Computed values

Cd2HfAlPd4 (space group #129), superlattice with a 2 + 2 repeat | DFT-PBEsol | density of states within about 0.4 eV of the Fermi energy: 0.466 states/eV per atom
KRuO3 (space group Pm-3m) | OFR2 | density of states within about 0.4 eV of the Fermi energy: 0.756 states/eV per atom